{"compound": "GeSi2", "space_group": "No. 53", "system": "Co_Si (next to 4 Si), 1 in 16", "method": "GGA-PBEsol", "calculated HOMO-LUMO energy gap ΔEHL [eV]": 0.000}